Relaxed structures from a DFT study of an O vacancy near the interface of amorphous La2O3 on amorphous HfO2

They can include metastable forms and reference structures, such as a clean host or a free molecule. Learned potentials proposed many of the starting structures, and made any amorphous part.

A periodic cell (Hf40La36O133, net moment 2 μB), relaxed in HSE06:
209
Lattice="11 0 0 0 11 0 0 0 24.8596" pbc="T T T"
La 1.968 9.162 0.109
La 1.197 4.667 0.313
O 4.433 6.159 0.296
O 8.29 2.173 0.367
Hf 9.653 7.108 0.351
O 0.57 7.374 0.864
La 7.584 10.536 0.913
O 0.721 10.829 0.893
La 4.376 1.94 1.103
O 0.313 3.007 1.496
La 7.577 4.344 1.506
O 8.853 8.508 1.461
O 5.903 8.596 1.564
O 9.496 5.615 1.719
O 2.88 8.545 2.055
O 6.007 0.603 2.26
O 3.727 3.776 2.373
La 4.018 5.975 2.842
La 0.746 0.777 2.993
O 6.352 5.722 3.034
O 3.243 0.813 3.157
La 4.548 9.77 3.212
La 0.756 7.957 3.298
La 7.684 7.693 3.429
O 9.491 0.18 3.473
O 8.132 3.467 3.562
La 10.605 4.258 3.683
O 1.55 5.88 3.733
La 7.532 1.235 4.035
O 0.965 2.572 4.544
La 3.449 2.759 4.535
O 9.725 7.85 4.481
O 6.577 9.395 4.48
O 1.075 9.987 4.476
O 4.234 4.935 5.027
O 3.871 8.202 4.986
O 5.749 2.266 5.269
La 6.543 4.526 5.31
La 9.854 10.062 5.683
O 10.054 4.384 5.848
O 7.295 6.688 5.784
O 8.393 0.841 6.206
La 2.642 10.527 6.205
La 2.574 6.428 6.303
La 5.668 8.289 6.508
La 9.564 6.549 6.641
O 0.63 7.595 6.603
O 2.793 1.966 6.75
La 0.459 2.671 6.924
O 5.08 10.527 7.099
O 0.549 10.896 7.157
La 6.576 1.301 7.463
O 1.671 4.538 7.664
O 9.111 8.779 7.693
O 6.388 3.7 7.782
O 3.008 8.84 7.789
O 4.234 5.919 7.861
La 3.874 3.554 8.22
La 0.643 8.917 8.524
O 9.569 5.734 8.892
O 5.845 8.162 9.06
La 4.365 10.053 9.324
O 0.324 2.425 9.379
O 4.431 1.446 9.521
La 7.705 4.639 9.53
O 7.186 0.06 9.582
La 7.986 8.917 9.695
La 0.635 5.006 9.906
La 4.016 6.707 9.941
O 1.726 7.161 10.001
O 2.092 10.386 10.033
La 9.655 0.944 10.209
O 2.876 4.039 10.355
O 10.22 9.667 10.367
La 2.089 1.504 10.67
O 5.947 4.04 11.13
La 6.084 1.71 11.265
O 3.953 8.618 11.555
O 7.888 5.925 11.707
La 1.361 8.868 11.751
O 8.359 1.241 12.111
O 0.089 1.327 12.231
O 4.48 5.911 12.282
O 7.692 9.553 12.343
O 3.808 1.653 12.362
O 0.953 4.661 12.422
O 10.824 7.135 12.36
La 3.189 3.962 12.735
Hf 6.422 5.136 12.797
La 9.713 3.214 12.994
La 8.702 7.672 13.097
Hf 4.282 7.709 13.299
O 2.042 10.687 13.26
O 7.284 3.344 13.392
O 2.28 7.461 13.531
Hf 8.062 0.004 13.617
O 6.041 0.786 13.587
O 6.272 7.185 13.659
Hf 0.77 6.181 13.803
Hf 3.875 0.377 13.992
Hf 0.426 0.543 14.143
O 9.876 9.885 14.125
O 5.23 4.366 14.447
O 4.426 9.442 14.413
O 9.581 1.488 14.554
O 1.292 2.279 14.622
O 10.614 4.586 14.73
O 2.409 5.016 14.864
O 7.937 5.856 14.855
Hf 6.312 2.473 14.95
O 10.346 7.256 15.029
O 4.212 1.982 15.076
O 4.479 7.049 15.45
O 7.674 8.948 15.454
O 7.496 0.757 15.667
Hf 6.568 7.12 15.735
O 2.73 10.874 15.912
Hf 1.148 3.71 15.972
O 8.08 3.288 16.079
Hf 4.143 4.889 16.1
Hf 9.743 8.948 16.073
Hf 9.433 5.489 16.165
O 10.995 10.991 16.196
Hf 3.959 9.101 16.402
O 5.129 0.003 16.494
Hf 9.282 1.443 16.697
O 5.471 3.032 16.859
O 2.931 3.426 16.857
O 0.436 5.657 16.89
Hf 6.842 10.241 17.032
O 8.754 7.216 17.079
Hf 3.79 1.524 17.167
O 10.705 2.895 17.16
O 5.949 5.575 17.189
O 2.241 8.372 17.183
O 5.761 8.441 17.202
O 8.835 10.43 17.438
O 3.366 6.034 17.623
Hf 1.466 10.345 17.569
O 10.868 8.948 17.759
Hf 7.126 3.665 17.863
O 1.873 1.375 18.044
O 8.768 4.896 18.039
O 7.899 1.813 18.217
Hf 1.456 6.599 18.307
O 3.499 10.302 18.27
O 1.44 4.5 19.005
Hf 4.849 6.245 18.962
O 6.261 10.291 18.985
O 10.12 1.048 19.088
O 4.641 1.68 19.139
Hf 0.588 2.623 19.163
Hf 8.906 6.524 19.199
O 8.492 8.504 19.257
Hf 9.866 10.009 19.337
O 6.86 6.516 19.621
O 0.939 10.32 19.585
O 10.877 6.943 19.652
O 4.468 4.553 19.833
O 7.046 3.426 19.867
Hf 4.487 10.785 19.943
O 2.731 6.631 20.079
O 4.796 7.922 20.094
Hf 6.693 8.615 20.163
O 9.957 3.28 20.317
Hf 8.449 1.853 20.359
O 1.73 2.606 20.842
Hf 5.277 2.841 20.791
Hf 2.446 4.669 20.823
O 8.514 10.759 20.804
O 3.17 9.639 21.155
O 9.079 5.859 21.292
O 10.361 9.104 21.258
O 5.751 9.953 21.407
O 0.658 5.196 21.511
Hf 1.244 9.934 21.486
O 6.724 1.685 21.64
O 4.136 1.05 21.653
O 7.577 7.94 21.814
Hf 10.834 7.009 21.947
Hf 3.626 7.639 21.852
O 3.742 3.494 22.023
Hf 10.121 4.028 22.277
O 6.123 4.235 22.316
O 9.1 2.188 22.419
O 1.555 8.11 22.435
Hf 7.367 5.938 22.508
Hf 8.591 9.556 22.549
O 3.01 5.834 22.578
O 1.105 0.429 22.696
O 5.392 6.681 22.697
Hf 2.492 2.008 22.815
Hf 5.008 10.708 23.127
O 0.649 3.111 23.373
O 8.404 4.389 23.413
O 9.721 8.069 23.379
Hf 7.27 2.566 23.505
Hf 4.516 4.763 23.623
O 10.621 5.73 23.666
O 4.115 8.816 23.652
O 6.703 9.434 23.837
O 9.082 10.72 23.99
O 3.382 0.584 24.128
O 6.068 0.98 24.202
O 3.078 3.389 24.37
O 7.429 6.621 24.451
La 10.483 1.421 24.579
Hf 5.692 7.741 24.652
O 5.862 3.621 24.783

A periodic cell (Hf40La36O133, charge -2, net moment 2 μB), relaxed in HSE06:
209
Lattice="11 0 0 0 11 0 0 0 24.8596" pbc="T T T"
La 1.92 9.231 0.06
O 4.43 6.181 0.309
Hf 9.583 7.119 0.317
O 8.261 2.207 0.372
La 1.153 4.775 0.495
O 0.483 7.494 0.827
La 7.584 10.561 0.927
O 0.692 10.885 0.876
La 4.392 1.955 1.113
O 8.786 8.515 1.44
O 0.282 2.985 1.524
La 7.485 4.363 1.54
O 5.866 8.609 1.558
O 9.458 5.59 1.65
O 2.824 8.618 2.005
O 5.988 0.6 2.258
O 4.043 3.748 2.453
La 4.033 6.013 2.867
La 0.734 0.766 2.994
O 1.475 5.656 2.967
O 6.361 5.783 3.049
O 3.225 0.827 3.18
La 0.764 7.889 3.221
La 4.517 9.778 3.177
O 9.447 0.211 3.436
La 7.684 7.717 3.435
O 8.085 3.471 3.575
La 10.521 4.187 3.63
La 7.469 1.221 4.077
O 9.769 7.801 4.416
O 6.619 9.49 4.446
O 1.064 9.937 4.42
O 0.954 2.561 4.531
La 3.443 2.794 4.551
O 3.947 8.086 4.834
O 4.136 4.999 5.067
O 5.724 2.327 5.3
La 6.489 4.571 5.371
La 9.848 10.05 5.649
O 7.298 6.745 5.745
O 10.106 4.426 5.817
O 8.385 0.828 6.207
La 2.616 10.604 6.152
La 5.716 8.407 6.447
La 2.689 6.544 6.524
O 0.635 7.534 6.593
O 2.775 1.983 6.749
La 9.564 6.54 6.669
La 0.462 2.732 6.938
O 5.061 10.617 7.017
O 0.541 10.881 7.092
La 6.625 1.376 7.523
O 3.01 8.846 7.607
O 9.127 8.797 7.622
O 6.463 3.774 7.743
O 1.723 4.567 7.688
O 4.308 5.879 7.968
La 3.868 3.539 8.272
La 0.63 8.936 8.504
O 9.658 5.75 8.912
O 5.811 8.303 8.891
La 4.386 10.116 9.243
O 0.395 2.354 9.313
O 4.442 1.486 9.485
O 7.024 0.039 9.595
La 7.739 4.68 9.564
La 7.976 8.954 9.682
La 0.707 5.048 9.943
La 4.304 6.721 10.031
O 1.861 7.163 9.959
O 2.125 10.348 9.968
La 9.664 1.029 10.182
O 10.234 9.626 10.316
O 2.848 3.907 10.392
La 2.079 1.477 10.673
O 5.899 4.084 11.127
La 6.119 1.701 11.259
O 4.019 8.612 11.594
La 1.439 8.818 11.704
O 8.369 1.152 12.117
O 0.101 1.357 12.204
O 8.302 5.318 12.18
O 10.883 7.144 12.344
O 7.699 9.463 12.34
O 3.803 1.606 12.366
O 1.019 4.7 12.435
O 4.425 5.881 12.362
La 3.193 3.912 12.754
Hf 6.417 5.051 12.824
La 9.528 3.301 12.925
La 8.71 7.54 13.005
Hf 4.311 7.679 13.332
O 2.017 10.649 13.259
O 7.13 3.166 13.371
O 6.008 0.67 13.607
O 2.304 7.475 13.569
Hf 8.035 10.921 13.593
O 6.315 7.11 13.669
Hf 0.804 6.176 13.807
Hf 3.849 0.334 13.977
Hf 0.379 0.575 14.063
O 9.858 9.88 14.126
O 9.578 1.517 14.547
O 5.239 4.345 14.486
O 4.433 9.415 14.458
O 1.364 2.228 14.63
O 10.633 4.568 14.728
O 2.421 5.003 14.888
Hf 6.274 2.357 14.977
O 7.922 5.797 14.978
O 10.336 7.24 15.015
O 4.199 1.934 15.082
O 4.508 7.027 15.477
O 7.672 8.919 15.483
O 7.504 0.699 15.665
Hf 6.589 7.092 15.757
Hf 1.151 3.67 15.939
O 2.758 10.846 15.94
Hf 9.746 8.944 16.044
O 8.055 3.218 16.068
Hf 4.148 4.868 16.118
O 10.998 -0.001 16.176
Hf 9.482 5.495 16.179
Hf 3.978 9.092 16.436
O 5.156 0 16.545
Hf 9.285 1.438 16.633
O 5.456 2.996 16.885
O 2.924 3.41 16.87
O 0.474 5.659 16.893
O 8.805 7.221 17.109
Hf 6.862 10.217 17.059
Hf 3.778 1.506 17.178
O 10.706 2.888 17.166
O 5.948 5.549 17.235
O 2.251 8.363 17.199
O 5.775 8.417 17.253
O 8.854 10.445 17.447
Hf 1.458 10.342 17.547
O 3.374 6.029 17.644
O 10.867 8.954 17.739
Hf 7.135 3.641 17.844
O 8.765 4.893 18.035
O 1.855 1.366 18.06
O 7.949 1.812 18.229
Hf 1.465 6.607 18.313
O 3.494 10.304 18.29
O 1.437 4.513 19.028
Hf 4.859 6.239 18.976
O 6.26 10.309 19.007
O 10.147 1.047 19.21
O 4.619 1.688 19.156
Hf 0.578 2.635 19.173
Hf 8.906 6.532 19.192
O 8.477 8.512 19.257
Hf 9.867 10.009 19.335
O 0.944 10.283 19.567
O 6.864 6.514 19.669
O 10.868 6.961 19.65
O 7.02 3.415 19.855
O 4.444 4.562 19.867
Hf 4.48 10.798 19.954
O 2.72 6.649 20.094
O 4.789 7.932 20.089
Hf 6.684 8.628 20.171
O 9.945 3.318 20.326
Hf 8.453 1.865 20.364
Hf 5.259 2.848 20.806
Hf 2.432 4.684 20.841
O 8.48 10.757 20.802
O 1.715 2.622 20.86
O 3.161 9.657 21.161
O 9.075 5.891 21.297
O 10.348 9.131 21.261
O 5.734 9.959 21.422
O 0.646 5.224 21.519
Hf 1.233 9.956 21.477
O 4.128 1.066 21.663
O 6.716 1.7 21.654
Hf 3.615 7.659 21.845
O 7.56 7.966 21.826
Hf 10.816 7.032 21.953
O 3.718 3.5 22.059
Hf 10.125 4.052 22.293
O 6.093 4.259 22.304
O 9.097 2.207 22.43
O 1.54 8.137 22.431
Hf 7.34 5.953 22.476
O 2.999 5.86 22.58
Hf 8.565 9.591 22.551
O 1.094 0.441 22.701
O 5.37 6.713 22.691
Hf 2.449 2.051 22.855
Hf 4.988 10.738 23.131
O 0.641 3.13 23.385
O 8.384 4.416 23.388
O 9.693 8.097 23.366
Hf 7.258 2.594 23.503
Hf 4.48 4.782 23.642
O 10.612 5.765 23.678
O 4.098 8.845 23.654
O 6.691 9.463 23.844
O 9.07 10.748 23.995
O 3.358 0.612 24.134
O 6.052 1.003 24.209
O 3.047 3.45 24.433
O 7.404 6.641 24.424
La 10.453 1.475 24.591
Hf 5.673 7.768 24.639
O 5.851 3.64 24.76

A periodic cell (Hf80La72O267, charge +2), relaxed in HSE06:
419
Lattice="11 11 0 -11 11 0 0 0 24.8596" pbc="T T T"
La -9.016 9.22 0.075
La 2.004 9.284 0.098
Hf -1.359 18.141 0.245
O 4.467 6.182 0.321
Hf -1.317 7.191 0.311
O 4.429 17.176 0.291
La 1.147 4.769 0.437
O -2.742 13.203 0.36
O 8.274 13.193 0.364
La 1.168 15.764 0.417
O 0.561 7.562 0.843
O 0.547 18.465 0.753
La -3.431 10.56 0.888
La 7.596 10.596 0.891
O -10.168 10.921 0.941
O 0.859 10.994 0.942
La -6.474 12.99 0.98
La 4.538 12.994 1.007
La -3.336 4.391 1.365
O -2.171 8.564 1.43
La -3.369 15.322 1.437
O -2.073 19.591 1.392
O 0.256 3 1.53
O -5.057 8.603 1.524
O 0.225 14.043 1.521
O -1.434 5.657 1.639
O 5.994 8.594 1.551
O -1.56 16.729 1.703
O -8.17 8.572 2.055
O 2.885 8.714 2.082
O -5.048 11.592 2.307
O 5.991 11.571 2.367
O -6.864 14.581 2.543
O 4.012 14.562 2.539
La 4.06 5.827 2.824
La 3.984 16.856 2.764
O 1.59 5.588 2.935
O 1.513 16.605 2.914
O -4.61 5.737 2.957
La -10.224 11.634 3.1
La 0.822 11.671 3.111
O -4.548 16.741 3.1
La -6.394 9.669 3.216
La -3.179 18.661 3.203
La 0.718 18.791 3.154
La 0.884 7.826 3.28
La 4.656 9.639 3.329
La -3.219 7.682 3.361
O -1.463 11.233 3.435
O 9.457 11.164 3.422
O -2.852 3.494 3.478
O -2.854 14.422 3.506
La -0.353 4.148 3.614
La -0.386 15.131 3.633
O -7.809 11.45 3.883
O 3.257 11.445 4.023
La -3.415 12.188 4.063
La 7.611 12.301 4.06
O -1.175 7.661 4.395
O 0.901 20.734 4.432
O 1.067 2.529 4.509
O -4.271 9.384 4.499
O 0.966 9.828 4.499
O -1.291 18.529 4.492
O 6.702 9.053 4.638
O 1.057 13.535 4.566
La -7.435 13.638 4.657
La 3.524 13.677 4.701
La -4.457 4.607 5.024
O 3.876 8.101 5.048
O -7.036 8.196 5.006
O 4.187 16.029 4.993
O 4.245 4.968 5.056
La -4.378 15.524 5.156
O -5.095 13.365 5.504
O 5.87 13.381 5.509
La 9.801 9.869 5.669
La -1.122 9.959 5.677
O -3.635 6.592 5.763
O -0.882 4.223 5.85
O -0.877 15.216 5.851
La -8.324 10.357 6.082
La 2.669 10.401 6.157
O 8.431 11.72 6.173
O -2.474 11.812 6.186
O 0.801 7.366 6.509
La -5.207 8.281 6.475
La 2.797 6.279 6.581
La -1.338 6.399 6.576
La 5.739 8.086 6.608
La 2.801 17.38 6.595
O -3.739 17.094 6.723
O 0.767 18.367 6.673
O -8.168 12.784 6.754
O 2.822 12.819 6.843
La -1.31 17.313 6.755
La 0.536 2.5 6.89
O -10.439 10.745 7.036
La 0.478 13.561 6.96
O -5.877 10.415 7.119
O 5.067 10.256 7.183
O 0.582 10.716 7.16
La 6.58 12.037 7.469
La -4.299 12.094 7.51
O -1.805 8.647 7.579
O 1.75 4.402 7.708
O 1.705 15.421 7.749
O -1.757 19.631 7.706
O -7.816 8.509 7.802
O 3.21 8.254 7.975
O 4.459 16.521 8.068
O 4.569 5.423 8.173
La -7.185 14.239 8.415
La 3.919 14.281 8.423
La 0.726 8.669 8.484
La 0.705 19.861 8.486
O 6.491 13.942 8.788
O -4.374 14.021 8.82
O -1.487 5.963 8.898
O -1.531 16.476 8.971
O -5.045 7.986 9.069
O 6.034 7.894 9.161
La -3.861 16.222 9.198
O 0.495 2.205 9.301
La 4.359 9.77 9.437
La -6.594 9.868 9.354
O -3.447 10.903 9.423
O 7.452 11.055 9.508
O 0.162 13.333 9.476
La -2.859 8.573 9.591
O -6.599 12.206 9.639
La -3.305 4.741 9.685
La 8.113 8.877 9.742
O 4.343 12.12 9.654
O 2.071 10.185 9.949
La 0.641 15.91 9.884
La 0.484 4.765 9.953
O -8.843 10.207 9.968
La 4.101 17.568 10.047
O 1.779 18.003 9.999
La 3.844 6.46 10.088
O 1.605 6.95 10.059
La -1.323 11.617 10.214
La 9.676 11.983 10.23
O -0.71 9.415 10.328
O 2.788 3.892 10.45
O 2.801 14.754 10.433
O -0.681 20.636 10.353
O -1.672 3.494 10.625
La 2.069 12.307 10.746
La -8.9 12.281 10.81
La -4.913 12.946 11.141
O -5.24 15.21 11.149
La 6.058 12.805 11.174
O 5.808 15.121 11.247
O -7.049 8.532 11.557
O 3.863 8.494 11.556
O -3.243 17.045 11.624
O -3.271 6.072 11.695
La 1.338 19.78 11.724
La 1.289 8.775 11.764
O -2.647 12.381 11.991
O 8.293 12.243 12.1
O 0.051 1.29 12.229
O 0.041 12.17 12.249
O 7.709 9.556 12.311
O -3.209 9.666 12.291
O -0.223 18.091 12.341
O 0.883 4.659 12.446
O 4.328 5.878 12.417
O -0.276 7.118 12.416
O 3.804 12.631 12.362
O -7.135 12.668 12.363
O 0.868 15.603 12.417
O 4.368 16.889 12.397
La 3.101 3.88 12.832
La 3.14 14.867 12.81
Hf -4.63 16.194 12.793
La -1.351 3.226 12.943
Hf -4.645 5.185 12.885
La -1.203 14.16 12.957
La -2.368 7.744 13.136
La -2.346 18.665 13.101
O 2.053 10.699 13.198
O -8.94 10.753 13.157
O -3.711 14.412 13.332
Hf -6.794 7.7 13.352
Hf 4.187 7.681 13.359
O 7.24 14.377 13.397
Hf -2.938 11.13 13.547
O 2.177 7.497 13.611
Hf 8.032 11.016 13.599
O 6.018 11.791 13.583
O -4.924 11.854 13.557
O 2.192 18.494 13.577
O -4.794 7.234 13.7
O 6.203 7.213 13.67
Hf 0.695 6.169 13.842
Hf 0.713 17.165 13.809
Hf -7.093 11.395 13.979
Hf 3.892 11.374 13.993
Hf 0.422 0.542 14.145
O 9.868 9.876 14.135
O -1.133 9.909 14.171
Hf 0.454 11.495 14.186
O 4.393 9.433 14.42
O -6.596 9.452 14.408
O -1.436 1.47 14.539
O -1.415 12.523 14.518
O -5.765 15.39 14.477
O 5.197 15.382 14.493
O 1.279 2.298 14.604
O 1.243 13.311 14.562
O -0.447 15.561 14.72
O -0.436 4.573 14.755
O -3.131 5.861 14.845
O -3.106 16.889 14.84
O 2.363 5.028 14.895
Hf -4.694 13.54 14.915
Hf 6.281 13.484 14.941
O 2.356 16.025 14.869
O -6.811 13.021 15.045
O -0.693 18.237 15.018
O -0.728 7.25 15.059
O 4.164 13.011 15.051
O 7.636 8.966 15.446
O -6.575 7.063 15.488
O 4.429 7.055 15.482
O -3.367 8.953 15.465
O -3.501 11.793 15.645
Hf 6.528 7.14 15.738
O 7.464 11.788 15.661
Hf -4.47 7.136 15.77
O -8.316 10.885 15.868
O 2.656 10.882 15.873
Hf 1.105 3.711 15.983
Hf 1.103 14.711 15.969
O -2.943 3.321 16.073
Hf 4.112 4.896 16.116
Hf -1.312 8.944 16.089
O -2.948 14.341 16.061
Hf 4.097 15.904 16.122
Hf -1.296 19.941 16.062
O -0.028 0.034 16.2
Hf -1.634 5.469 16.163
O -0.042 11.056 16.23
Hf -1.625 16.468 16.153
Hf -7.074 9.12 16.398
Hf 3.92 9.112 16.406
O -5.901 11.032 16.433
O 5.083 11.019 16.442
Hf 9.264 12.45 16.667
Hf -1.74 12.454 16.692
O -5.555 14.043 16.847
O 2.9 3.433 16.86
O 0.38 5.664 16.904
O 5.438 14.025 16.861
O 2.888 14.432 16.851
O 0.396 16.656 16.878
Hf -4.19 10.277 17
Hf 6.809 10.273 17.012
O -2.327 7.207 17.082
Hf -7.232 12.544 17.147
O -2.291 18.214 17.064
O -0.328 2.899 17.175
O -5.094 5.581 17.21
O 2.211 8.388 17.208
O -5.276 8.473 17.21
O 5.728 8.468 17.2
Hf 3.762 12.54 17.159
O -0.331 13.915 17.164
O -5.082 16.591 17.204
O 2.217 19.387 17.192
O -2.203 10.448 17.439
O 8.807 10.446 17.416
Hf -9.561 10.368 17.549
O 3.334 6.037 17.637
Hf 1.433 10.367 17.57
O 3.328 17.038 17.643
O -0.161 19.963 17.737
O -0.167 8.968 17.755
Hf -3.911 14.681 17.859
Hf 7.095 14.662 17.862
O -9.149 12.394 18.035
O 1.847 12.398 18.04
O -2.266 15.903 18.043
O -2.269 4.896 18.054
O -7.514 10.344 18.231
O 3.476 10.348 18.239
O -3.121 12.839 18.203
O 7.888 12.823 18.208
Hf 1.423 6.605 18.303
Hf 1.423 17.609 18.291
O 1.422 4.51 19.013
Hf -6.177 6.258 18.971
Hf 4.822 6.262 18.966
O -4.761 10.322 18.96
O 6.228 10.324 18.962
O 1.416 15.514 19.008
O -0.899 1.064 19.114
O -0.91 12.075 19.085
O -6.38 12.708 19.121
O 4.612 12.705 19.132
Hf 0.572 2.634 19.171
Hf -2.12 6.532 19.198
O 8.469 8.521 19.234
Hf 0.569 13.641 19.168
Hf -2.125 17.54 19.185
O -2.521 8.516 19.254
Hf -1.16 10.032 19.333
Hf 9.847 10.025 19.316
O -4.162 6.53 19.64
O -10.075 10.34 19.561
O 0.913 10.358 19.581
O -4.163 17.532 19.641
O -0.149 17.963 19.643
O -0.146 6.959 19.654
O 4.44 4.57 19.845
O 4.441 15.566 19.849
Hf -6.532 10.813 19.917
Hf 4.458 10.81 19.929
O -3.983 14.442 19.861
O 7.02 14.426 19.866
O 2.711 6.653 20.083
O -6.226 7.95 20.077
O 4.774 7.953 20.076
Hf -4.324 8.64 20.142
Hf 6.674 8.645 20.141
O 2.705 17.652 20.077
O -1.052 3.302 20.328
Hf -2.566 12.883 20.336
Hf 8.441 12.873 20.337
O -1.057 14.304 20.323
Hf 2.428 4.69 20.825
O -2.512 10.789 20.794
O 8.476 10.776 20.78
Hf 5.25 13.85 20.79
Hf -5.755 13.857 20.785
Hf 2.427 15.686 20.82
O 1.713 2.624 20.859
O 1.707 13.625 20.857
O -7.845 9.671 21.134
O 3.144 9.665 21.13
O -0.655 9.143 21.247
O -0.652 20.147 21.226
O -1.931 5.875 21.295
O -1.936 16.883 21.278
O -5.265 9.981 21.38
O 5.726 9.976 21.386
O 0.646 5.217 21.515
Hf -9.771 9.974 21.468
Hf 1.223 9.971 21.484
O 0.643 16.217 21.507
O -6.876 12.078 21.634
O 4.12 12.072 21.644
O -4.293 12.706 21.628
O 6.704 12.69 21.641
Hf -7.399 7.67 21.823
Hf 3.603 7.677 21.83
O -3.443 7.975 21.804
O 7.554 7.981 21.799
Hf -0.173 7.038 21.929
Hf -0.176 18.037 21.899
O -7.279 14.516 22.049
O 3.722 14.51 22.044
Hf -0.869 4.047 22.291
Hf -0.872 15.046 22.289
O -4.891 15.263 22.299
O 6.123 15.251 22.305
O -1.91 2.209 22.415
O 1.542 8.149 22.422
O -1.911 13.21 22.417
O 1.538 19.146 22.405
Hf -3.642 5.966 22.485
Hf -2.428 9.599 22.536
Hf 8.574 9.604 22.523
Hf -3.649 16.968 22.468
O 3.002 5.872 22.571
O 2.998 16.864 22.563
O -5.622 6.703 22.68
O 5.378 6.717 22.694
O -9.887 11.441 22.722
O 1.122 11.433 22.745
Hf -8.542 13.056 22.84
Hf 2.461 13.051 22.849
Hf -6 10.738 23.09
Hf 5.017 10.746 23.102
O -1.308 8.093 23.337
O -1.302 19.097 23.306
O 0.642 3.125 23.396
O -2.598 4.413 23.431
Hf -3.722 13.601 23.448
O 0.642 14.123 23.392
O -2.609 15.421 23.41
Hf 7.287 13.591 23.453
Hf 4.491 4.814 23.607
O -6.888 8.852 23.63
O 4.122 8.866 23.641
Hf 4.493 15.802 23.594
O -0.37 5.783 23.677
O -0.395 16.759 23.658
O -4.302 9.471 23.814
O 6.708 9.482 23.821
O -1.89 10.724 24.006
O 9.113 10.736 23.985
O -7.598 11.632 24.119
O 3.422 11.638 24.135
O -4.916 12.003 24.177
O 6.099 12.002 24.203
O 3.073 3.469 24.434
O -3.579 6.643 24.431
O 3.078 14.452 24.43
O -3.562 17.669 24.417
La -0.494 1.447 24.629
Hf -5.31 7.763 24.617
Hf 5.699 7.779 24.623
La -0.515 12.462 24.638
O 5.867 14.648 24.757
O -5.131 14.653 24.752
